[r2SCAN+D3(BJ)-ATM] orthorhombic F2 La1 Lu1 Se2 in Amm2, orthorhombic: energy of mixing from LuSeF and LaSeF in the Cmcm structure = 35.16 meV/atom